Relaxed structures from a DFT study of Sc on Ga's site at the threading screw (c-type) dislocation in GaN (P63mc)

They can include metastable forms and reference structures, such as a clean host or a free molecule. Learned potentials proposed many of the starting structures, and made any amorphous part.

The defect in the dipole's cell (Ga335N336Sc), relaxed in r2SCAN:
672
Lattice="17.5781 -19.2567 2.5678 20.6375 19.2567 -2.5087 0 0 10.3674" pbc="T T T"
N 15.379 13.304 -1.389
N 16.966 10.537 -1.338
N 23.314 10.563 -1.304
N 24.899 13.327 -1.293
N 20.141 10.552 -1.243
N 18.55 13.312 -1.19
N 21.725 13.324 -1.162
N 20.121 16.084 -0.951
N 23.297 16.092 -0.993
Ga 13.749 8.701 -0.916
Ga 26.522 8.728 -0.887
Ga 15.346 11.455 -0.799
Ga 15.342 5.952 -0.658
Ga 24.918 5.989 -0.675
Ga 16.94 8.705 -0.683
Ga 23.328 8.728 -0.667
Ga 24.927 11.476 -0.733
Ga 20.134 8.718 -0.598
Ga 18.537 11.459 -0.619
Ga 21.733 11.47 -0.598
Ga 16.938 14.208 -0.575
Ga 18.538 5.965 -0.508
Ga 21.729 5.98 -0.511
Ga 20.131 14.213 -0.462
Ga 23.325 14.221 -0.511
N 4.253 3.243 -0.254
Ga 16.949 3.214 -0.326
Ga 20.137 3.227 -0.276
Ga 23.317 3.246 -0.341
Ga 18.522 16.958 -0.244
Ga 21.709 16.965 -0.228
Ga 12.197 0.462 0.02
Ga 15.381 0.467 -0.008
Ga 18.561 0.471 0.006
Ga 21.727 0.484 0.017
Ga 24.861 0.519 -0.004
N 32.8 3.202 0.008
N 7.498 3.232 0.056
N 9.265 0.389 0.232
Ga 2.637 2.289 0.228
Ga 23.377 -2.263 0.386
Ga 5.831 2.288 0.35
Ga 34.46 2.263 0.374
N 28.25 -3.167 0.491
Ga 13.824 -2.284 0.48
N 9.053 5.953 0.501
N 31.228 5.96 0.475
Ga 26.559 -2.241 0.622
Ga 31.249 2.209 0.663
N 29.586 3.199 0.652
N 10.62 8.708 0.696
N 29.657 8.726 0.736
Ga 24.978 -5.016 0.787
N 8.949 -3.148 0.774
N 10.739 3.216 0.807
Ga 32.869 5.009 0.847
N 7.432 -5.928 0.917
Ga 12.243 -5.025 0.906
Ga 10.634 -2.245 0.936
Ga 9.052 2.386 0.871
Ga 7.395 5.034 0.871
N 28.066 5.96 0.933
N 12.221 5.947 0.972
N 13.792 8.7 1.04
Ga 10.651 -7.773 1.14
Ga 26.569 -7.779 1.082
Ga 8.986 7.782 1.149
N 26.487 8.728 1.068
Ga 28.151 -4.996 1.191
N 31.377 -3.16 1.156
N 15.392 11.442 1.155
N 24.902 11.494 1.222
N 5.817 -3.166 1.313
N 26.489 3.175 1.342
Ga 29.714 5.012 1.314
N 15.37 5.922 1.299
N 24.9 5.956 1.279
N 16.963 8.688 1.271
N 23.314 8.721 1.287
N 18.556 11.461 1.334
Ga 29.74 -7.786 1.448
Ga 9.065 -4.987 1.361
N 13.798 3.139 1.438
Ga 10.582 5.026 1.39
N 18.549 5.934 1.447
N 21.727 5.948 1.444
N 20.138 8.705 1.356
N 21.728 11.479 1.355
N 16.983 14.217 1.378
N 23.314 14.251 1.443
Ga 7.479 -7.773 1.497
N 34.525 -3.17 1.515
Ga 12.163 7.789 1.537
Ga 28.116 7.799 1.545
N 20.143 14.235 1.491
Ga 29.734 -2.193 1.556
N 16.968 3.167 1.631
N 23.326 3.185 1.616
Ga 13.756 10.538 1.648
Ga 31.328 -5.031 1.689
N 7.165 -0.373 1.66
N 20.148 3.18 1.68
Ga 26.525 10.563 1.715
N 18.557 16.994 1.709
N 21.722 17.002 1.726
Ga 5.879 -5.032 1.782
N 1.03 -0.409 1.849
N 4.169 -0.391 1.803
N 28.229 0.364 1.757
Ga 26.526 5.057 1.817
Ga 15.345 7.784 1.84
Ga 24.93 7.811 1.848
Ga 15.372 13.257 1.841
Ga 7.399 -2.254 1.887
N 32.874 -0.372 1.882
N 36.075 -0.411 1.913
N 15.41 0.395 1.948
Ga 28.122 2.303 1.852
Ga 13.749 5.029 1.868
Ga 16.951 10.527 1.892
Ga 23.336 10.559 1.926
Ga 24.933 13.317 1.934
N 12.25 0.291 1.975
N 18.582 0.419 1.961
N 21.765 0.427 1.973
N 24.962 0.417 1.957
Ga 18.543 7.791 1.997
Ga 21.737 7.805 2.001
Ga 20.142 10.545 1.987
Ga 18.549 13.282 2.039
N 29.506 -0.279 2.097
Ga 12.228 2.22 2.053
Ga 16.946 5.043 2.098
Ga 23.334 5.061 2.085
Ga 21.738 13.301 2.067
N 18.615 -16.022 2.247
Ga 4.253 -2.28 2.185
Ga 32.909 -2.296 2.151
N 2.623 2.353 2.184
Ga 20.141 5.052 2.163
Ga 23.329 16.056 2.234
N 15.4 -16.03 2.299
N 17.014 -2.337 2.278
N 20.205 -2.326 2.262
N 23.408 -2.322 2.345
Ga 8.807 0.344 2.306
Ga 15.377 2.288 2.317
Ga 24.932 2.316 2.285
N 5.808 2.381 2.299
N 34.446 2.351 2.333
Ga 20.137 16.041 2.277
N 13.835 -2.362 2.432
Ga 18.558 2.301 2.397
Ga 21.744 2.31 2.397
N 17.003 -13.291 2.5
N 20.215 -13.283 2.508
N 18.612 -5.072 2.484
N 21.811 -5.063 2.535
N 18.609 -10.549 2.604
N 17.01 -7.815 2.629
N 20.213 -7.807 2.616
N 15.418 -5.082 2.583
N 26.643 -2.341 2.598
Ga 2.607 0.463 2.585
Ga 5.721 0.475 2.581
N 13.79 -13.297 2.654
N 23.428 -13.286 2.689
N 15.403 -10.556 2.682
N 21.817 -10.544 2.683
N 25.009 -5.049 2.743
Ga 17 -0.454 2.7
Ga 20.175 -0.445 2.703
Ga 23.359 -0.432 2.732
Ga 34.494 0.449 2.674
Ga 31.363 0.532 2.732
Ga 37.663 0.454 2.661
N 31.229 2.408 2.664
Ga 17.019 -16.974 2.796
N 13.812 -7.819 2.793
N 23.414 -7.799 2.756
Ga 13.843 -0.46 2.751
Ga 26.558 -0.429 2.753
N 8.966 2.271 2.826
N 7.424 5.062 2.824
N 32.847 5.077 2.803
N 12.199 -10.543 2.909
N 25.018 -10.547 2.916
N 12.232 -5.093 2.858
N 10.68 -2.423 2.896
N 26.603 -7.794 3.038
Ga 18.612 -3.202 2.978
Ga 21.799 -3.19 3.016
Ga 4.206 3.214 2.972
Ga 15.419 -14.23 3.122
Ga 18.61 -14.221 3.056
Ga 21.796 -14.219 3.144
N 10.61 -7.775 3.097
N 28.204 -5.058 3.15
Ga 15.442 -3.212 3.066
Ga 10.717 -0.536 3.105
N 9.033 7.77 3.107
Ga 17.017 -11.473 3.235
Ga 20.203 -11.465 3.238
Ga 17.026 -5.963 3.203
Ga 20.207 -5.952 3.182
Ga 24.998 -3.166 3.192
Ga 32.877 3.198 3.22
Ga 15.43 -8.723 3.34
Ga 18.614 -8.714 3.255
Ga 21.798 -8.706 3.322
Ga 23.39 -5.941 3.312
N 9.012 -4.994 3.322
Ga 7.38 3.181 3.268
N 29.631 5.028 3.277
Ga 13.828 -11.476 3.386
Ga 23.386 -11.465 3.401
N 29.786 -7.795 3.405
Ga 13.853 -5.977 3.382
Ga 12.302 -3.243 3.362
N 10.627 4.973 3.352
Ga 24.976 -8.708 3.538
N 7.435 -7.757 3.454
N 29.934 -2.472 3.5
N 12.204 7.755 3.495
N 28.068 7.793 3.502
Ga 12.239 -8.71 3.569
Ga 26.558 -5.947 3.609
N 31.418 -5.084 3.638
N 13.79 10.53 3.604
Ga 10.651 -11.473 3.681
Ga 10.656 -5.937 3.725
N 5.848 -4.982 3.741
Ga 28.193 -3.23 3.716
Ga 8.98 5.928 3.725
Ga 31.289 5.94 3.702
N 26.49 10.562 3.67
N 7.433 -2.172 3.845
N 27.945 2.26 3.808
N 13.794 4.987 3.826
N 26.457 5.045 3.772
N 15.376 7.765 3.795
N 24.895 7.804 3.802
N 16.966 10.535 3.846
N 15.38 13.3 3.794
Ga 9.065 -8.699 3.9
Ga 28.151 -8.71 3.87
Ga 29.622 3.209 3.89
Ga 10.573 8.702 3.923
N 20.144 10.548 3.94
N 23.316 10.561 3.879
N 24.9 13.326 3.89
Ga 29.751 -5.966 4.037
Ga 9.082 -3.167 3.978
N 12.241 2.177 3.998
Ga 10.565 3.139 3.999
N 23.301 5.041 4.038
N 18.552 7.78 3.95
N 21.725 7.794 3.954
Ga 29.703 8.716 3.962
N 18.559 13.299 3.993
N 21.729 13.321 4.021
Ga 7.481 -5.933 4.144
N 33.001 -2.283 4.094
N 4.261 -2.233 4.141
N 16.964 5.013 4.052
N 20.136 5.028 4.116
Ga 29.725 -0.7 4.178
N 24.863 2.284 4.236
Ga 12.153 5.934 4.199
Ga 28.105 5.971 4.161
N 20.131 16.077 4.232
N 23.301 16.091 4.19
N 15.38 2.247 4.271
Ga 13.749 8.7 4.268
Ga 26.522 8.727 4.296
Ga 31.396 -3.302 4.408
N 18.553 2.265 4.351
N 21.719 2.276 4.35
Ga 15.345 11.453 4.385
Ga 5.901 -3.177 4.538
N 2.655 0.503 4.537
N 5.855 0.537 4.513
Ga 15.342 5.951 4.526
Ga 24.917 5.99 4.508
Ga 16.94 8.703 4.501
Ga 23.329 8.728 4.517
Ga 24.928 11.475 4.451
N 34.528 0.497 4.615
N 37.69 0.494 4.613
Ga 26.491 3.261 4.572
Ga 20.135 8.715 4.586
Ga 18.541 11.452 4.566
Ga 21.734 11.468 4.586
Ga 16.948 14.186 4.613
Ga 34.539 -3.242 4.741
N 13.775 -0.51 4.707
N 16.972 -0.492 4.654
N 20.149 -0.483 4.657
N 23.3 -0.479 4.683
N 26.379 -0.482 4.704
N 31.327 0.389 4.711
Ga 13.74 3.201 4.66
Ga 18.537 5.965 4.676
Ga 21.728 5.979 4.673
Ga 20.134 14.208 4.722
Ga 23.327 14.22 4.672
N 17.009 -16.915 4.753
Ga 23.314 3.246 4.842
N 18.597 -3.228 4.933
Ga 7.51 -0.403 4.899
Ga 27.977 0.515 4.929
N 4.254 3.243 4.93
Ga 16.948 3.214 4.858
Ga 20.136 3.227 4.908
Ga 18.533 16.951 4.935
N 18.607 -14.174 5.01
N 15.391 -3.234 5.022
N 21.8 -3.223 4.972
Ga 4.265 -0.449 5.036
Ga 21.715 16.963 4.955
N 15.407 -14.18 5.078
N 21.805 -14.165 5.098
N 20.212 -5.964 5.136
Ga 1.069 -0.461 5.078
Ga 32.955 -0.527 5.066
Ga 36.105 -0.471 5.141
N 10.466 -0.406 5.085
N 17.008 -11.443 5.188
N 20.211 -11.437 5.191
N 18.611 -8.704 5.208
N 17.005 -5.969 5.157
N 25.011 -3.216 5.153
Ga 12.197 0.462 5.203
Ga 15.38 0.467 5.176
Ga 18.56 0.471 5.189
Ga 21.725 0.484 5.199
Ga 24.862 0.516 5.177
N 7.499 3.233 5.24
N 32.826 3.227 5.183
N 13.805 -11.445 5.341
N 15.405 -8.707 5.294
N 21.816 -8.703 5.276
N 13.796 -5.966 5.338
N 23.419 -5.962 5.269
N 12.167 -3.208 5.326
N 23.413 -11.446 5.355
N 9.266 0.389 5.416
Ga 2.639 2.289 5.411
Ga 15.42 -16.06 5.527
Ga 18.605 -16.049 5.474
N 12.199 -8.706 5.525
N 25.018 -8.714 5.495
Ga 17.004 -2.285 5.507
Ga 20.19 -2.279 5.49
Ga 5.832 2.288 5.534
N 10.607 -11.468 5.638
N 26.619 -5.955 5.568
Ga 23.375 -2.264 5.569
Ga 34.469 2.259 5.564
Ga 17.014 -13.303 5.728
Ga 20.197 -13.295 5.736
N 10.592 -5.938 5.684
Ga 18.609 -5.036 5.714
N 28.237 -3.173 5.675
Ga 13.824 -2.284 5.664
N 9.054 5.954 5.685
N 31.228 5.959 5.662
Ga 18.609 -10.545 5.834
N 28.199 -8.724 5.828
Ga 20.204 -7.787 5.846
Ga 15.425 -5.04 5.813
Ga 21.796 -5.029 5.764
Ga 26.553 -2.237 5.807
Ga 31.269 2.3 5.835
N 29.569 3.207 5.841
Ga 13.833 -13.304 5.877
Ga 23.379 -13.3 5.915
Ga 15.425 -10.549 5.911
Ga 21.795 -10.541 5.912
N 9.021 -8.703 5.857
Ga 17.018 -7.793 5.859
N 10.62 8.709 5.88
N 29.656 8.727 5.919
Ga 13.833 -7.794 6.023
Ga 23.391 -7.784 5.984
N 29.791 -5.95 5.994
Ga 24.977 -5.016 5.97
N 8.95 -3.148 5.957
N 10.74 3.217 5.99
Ga 32.879 5.026 6.038
Ga 24.98 -10.551 6.144
Ga 12.239 -10.549 6.136
N 7.433 -5.928 6.101
Ga 12.244 -5.025 6.09
Ga 10.635 -2.245 6.12
Ga 9.052 2.387 6.054
Ga 7.396 5.034 6.054
N 28.06 5.964 6.116
N 12.221 5.948 6.155
N 13.792 8.701 6.223
Ga 10.651 -7.773 6.323
Ga 26.568 -7.78 6.266
N 31.371 -3.158 6.342
Ga 8.987 7.782 6.333
N 26.485 8.73 6.252
N 15.391 11.444 6.338
Ga 28.148 -5 6.375
N 24.901 11.495 6.406
Ga 9.065 -4.987 6.545
N 5.819 -3.166 6.497
N 26.473 3.184 6.529
Ga 29.706 5.021 6.504
N 15.369 5.923 6.483
N 24.897 5.959 6.463
N 16.963 8.689 6.455
N 20.137 8.707 6.54
N 23.312 8.722 6.471
N 18.554 11.464 6.519
N 21.727 11.48 6.539
Ga 29.739 -7.787 6.631
N 13.798 3.139 6.622
Ga 10.583 5.026 6.574
N 18.548 5.935 6.63
N 21.725 5.95 6.627
N 16.978 14.224 6.568
N 23.312 14.252 6.627
Ga 7.48 -7.773 6.68
N 34.554 -3.21 6.697
Ga 29.704 -2.2 6.733
Ga 12.163 7.789 6.721
Ga 28.114 7.802 6.729
N 20.141 14.236 6.675
N 7.167 -0.372 6.844
N 16.967 3.167 6.815
N 23.318 3.188 6.799
Ga 13.756 10.539 6.832
Ga 31.327 -5.031 6.87
N 28.12 0.342 6.917
N 20.144 3.182 6.863
Ga 26.524 10.565 6.899
N 18.552 16.994 6.89
N 21.718 17.002 6.91
Ga 5.88 -5.033 6.966
N 33.036 -0.463 6.993
N 1.045 -0.411 7.032
N 4.174 -0.391 6.986
Ga 28.09 2.289 7.034
Ga 26.522 5.062 7.003
Ga 15.345 7.785 7.023
Ga 24.928 7.813 7.032
Ga 15.37 13.259 7.026
Ga 7.401 -2.254 7.07
N 36.116 -0.418 7.097
N 15.409 0.396 7.131
N 18.579 0.42 7.145
N 24.939 0.419 7.14
Ga 13.749 5.029 7.052
Ga 16.95 10.529 7.076
Ga 23.334 10.56 7.109
Ga 24.932 13.317 7.118
N 12.25 0.291 7.158
N 21.756 0.428 7.156
Ga 12.228 2.22 7.237
Ga 18.542 7.792 7.181
Ga 21.736 7.807 7.185
Ga 20.141 10.547 7.171
Ga 18.545 13.287 7.224
Ga 32.95 -2.331 7.324
N 29.387 -0.266 7.273
Ga 16.946 5.043 7.281
Ga 20.14 5.053 7.347
Ga 23.331 5.063 7.269
Ga 21.736 13.302 7.251
N 18.617 -16.021 7.43
Ga 4.256 -2.28 7.369
N 20.203 -2.326 7.446
N 2.627 2.353 7.368
Ga 23.326 16.057 7.418
N 15.405 -16.027 7.485
N 17.013 -2.337 7.461
N 23.404 -2.322 7.529
Ga 8.809 0.344 7.49
Ga 15.376 2.289 7.501
Ga 24.92 2.318 7.469
N 34.453 2.332 7.525
N 5.81 2.381 7.483
Ga 20.132 16.042 7.46
N 13.835 -2.362 7.616
Ga 18.556 2.301 7.581
Ga 21.74 2.311 7.581
N 17.005 -13.289 7.683
N 20.216 -13.283 7.691
N 18.612 -5.072 7.668
N 21.81 -5.063 7.718
N 13.794 -13.29 7.835
N 18.61 -10.549 7.788
N 17.011 -7.814 7.812
N 20.213 -7.807 7.8
N 15.417 -5.082 7.766
N 26.634 -2.34 7.787
Sc 31.319 0.427 7.778
Ga 2.614 0.463 7.769
Ga 5.724 0.475 7.765
Ga 37.682 0.453 7.846
N 31.241 2.425 7.833
N 23.428 -13.286 7.873
N 15.405 -10.553 7.866
N 21.817 -10.544 7.866
N 23.414 -7.799 7.939
N 25.008 -5.051 7.926
Ga 13.843 -0.46 7.935
Ga 16.999 -0.454 7.883
Ga 20.17 -0.445 7.887
Ga 23.346 -0.432 7.915
Ga 26.523 -0.431 7.941
Ga 34.526 0.42 7.859
Ga 17.023 -16.974 7.98
N 13.812 -7.819 7.977
N 12.232 -5.093 8.042
N 8.967 2.271 8.01
N 7.425 5.063 8.008
N 32.857 5.078 7.992
N 12.199 -10.542 8.093
N 25.018 -10.546 8.1
N 10.68 -2.423 8.08
Ga 18.611 -14.221 8.24
N 26.605 -7.791 8.222
Ga 15.441 -3.212 8.249
Ga 18.611 -3.203 8.161
Ga 21.796 -3.191 8.2
Ga 4.207 3.215 8.156
Ga 15.422 -14.228 8.305
Ga 21.797 -14.218 8.328
N 10.61 -7.774 8.281
N 28.206 -5.049 8.335
Ga 10.717 -0.536 8.289
N 9.033 7.77 8.291
Ga 17.018 -11.472 8.418
Ga 20.204 -11.465 8.421
Ga 18.614 -8.713 8.439
Ga 17.026 -5.963 8.386
Ga 20.207 -5.952 8.366
Ga 24.993 -3.17 8.377
Ga 32.878 3.194 8.413
Ga 15.431 -8.722 8.524
Ga 21.798 -8.706 8.506
Ga 23.389 -5.942 8.496
N 9.012 -4.993 8.505
Ga 12.302 -3.243 8.546
Ga 7.38 3.182 8.452
N 10.628 4.973 8.536
N 29.629 5.037 8.463
Ga 13.83 -11.471 8.57
Ga 23.387 -11.465 8.585
N 7.435 -7.757 8.638
N 29.786 -7.793 8.589
Ga 13.853 -5.977 8.566
Ga 24.977 -8.707 8.722
N 29.946 -2.446 8.68
N 12.204 7.755 8.679
N 28.068 7.795 8.686
Ga 12.239 -8.709 8.752
Ga 26.56 -5.944 8.793
N 31.416 -5.081 8.82
N 13.791 10.532 8.788
Ga 10.65 -11.471 8.865
Ga 10.656 -5.937 8.908
N 5.847 -4.982 8.925
Ga 28.198 -3.219 8.9
Ga 8.981 5.928 8.909
Ga 31.293 5.941 8.884
N 26.489 10.563 8.854
N 7.432 -2.172 9.029
N 27.961 2.259 8.986
N 13.795 4.987 9.009
N 26.46 5.045 8.957
N 15.376 7.766 8.979
N 24.895 7.804 8.986
Ga 9.065 -8.698 9.084
Ga 28.151 -8.709 9.054
Ga 29.641 3.212 9.066
N 18.552 7.781 9.134
N 21.725 7.796 9.138
Ga 10.573 8.703 9.107
Ga 29.704 8.716 9.146
Ga 29.751 -5.964 9.221
Ga 9.081 -3.167 9.162
N 12.241 2.177 9.182
Ga 10.566 3.139 9.183
N 16.964 5.013 9.236
N 23.302 5.041 9.222
Ga 7.48 -5.932 9.328
N 32.986 -2.261 9.286
N 4.259 -2.233 9.325
N 20.136 5.029 9.3
Ga 28.106 5.973 9.346
Ga 29.699 -0.703 9.423
N 24.868 2.286 9.42
Ga 12.153 5.934 9.383
N 15.38 2.247 9.455
N 18.554 2.266 9.535
N 21.722 2.277 9.534
Ga 31.396 -3.3 9.588
Ga 5.899 -3.177 9.722
N 2.651 0.503 9.722
N 5.853 0.537 9.698
N 16.973 -0.491 9.838
N 20.15 -0.483 9.841
N 34.496 0.48 9.823
N 37.68 0.492 9.8
Ga 13.741 3.201 9.844
Ga 26.5 3.259 9.752
N 17.016 -16.916 9.937
Ga 34.526 -3.225 9.926
N 13.775 -0.51 9.891
N 23.302 -0.479 9.868
N 26.387 -0.473 9.901
N 31.281 0.45 9.869
N 18.597 -3.228 10.116
Ga 7.509 -0.404 10.083
Ga 27.974 0.534 10.134
N 18.609 -14.173 10.194
N 15.391 -3.234 10.205
N 21.802 -3.222 10.156
Ga 4.263 -0.449 10.22
N 15.409 -14.182 10.261
N 21.806 -14.164 10.281
N 17.005 -5.968 10.34
N 20.212 -5.964 10.32
N 25.013 -3.215 10.338
Ga 1.063 -0.461 10.262
Ga 32.883 -0.485 10.272
Ga 36.092 -0.476 10.324
N 10.465 -0.407 10.27
N 17.008 -11.443 10.372
N 20.211 -11.436 10.375
N 18.611 -8.704 10.392
N 13.807 -11.444 10.525
N 23.414 -11.446 10.539
N 15.406 -8.706 10.478
N 21.817 -8.702 10.46
N 13.796 -5.966 10.522
N 23.42 -5.961 10.453
N 12.167 -3.208 10.51
Ga 15.422 -16.064 10.708
Ga 18.608 -16.048 10.658
N 12.2 -8.705 10.709
N 25.019 -8.713 10.679
Ga 17.004 -2.285 10.69
Ga 20.19 -2.279 10.674
N 10.609 -11.467 10.821
N 26.622 -5.952 10.752
Ga 17.015 -13.304 10.912
Ga 20.198 -13.294 10.92
N 10.592 -5.938 10.868
Ga 18.609 -5.036 10.898
Ga 21.796 -5.029 10.947
Ga 18.609 -10.545 11.018
N 9.021 -8.702 11.04
N 28.2 -8.723 11.012
Ga 17.019 -7.792 11.043
Ga 20.205 -7.787 11.03
Ga 15.425 -5.04 10.997
Ga 13.838 -13.302 11.064
Ga 23.38 -13.299 11.099
Ga 15.426 -10.548 11.096
Ga 21.795 -10.541 11.095
Ga 13.833 -7.794 11.207
Ga 23.391 -7.784 11.168
N 29.793 -5.949 11.178
Ga 12.24 -10.549 11.319
Ga 24.981 -10.55 11.327
